A surface O atom (bonded to 3 Al, and to Hf of the adsorbate; 1.8 Å below the adsorbate-free surface's top heavy atom) beside intact adsorbed HfCl4 on amorphous Al2O3 with 7.2 OH per nm² (coverage 0.90 per nm²) was studied in r2SCAN ΔSCF on r2SCAN+rVV10 geometries (remark: its lab check passed, but had no case like this; one small patch, and a learned potential made the glass; the surface is metastable, as it has a lower form; a bond of the surface opens), where its E_B(O 1s) (adsorbate-free surface E_vac = 0, calibrated to one experimental line) equals 535.97 eV, its O 1s core-level shift with respect to the substrate line equals -0.06 eV, its O 1s CLS in the initial-state approximation, relative to the substrate peak equals 0.13 eV and its final-state term of ΔE_B(O 1s) relative to the substrate peak equals -0.19 eV. In-site P near the Al₂O₃/InP(001) interface with indium-terminated InP (0.9 Å into the InP from interface 1, the upper cation-terminated (001) face of InP against Al2O3, at a site bonded to 3 O + 2 P) was studied in HSE06 (remark: one site in one model; this method missed its lab check; includes rebonding), where its vertical charge transition level above the InP VBM (charge -1 → 0) equals 0.30 eV, its E_rel (q: -1 → 0, after the vertical transition) equals 0.80 eV and its mass-weighted distortion ΔQ (0/-1) equals 7.3 amu^½ Å.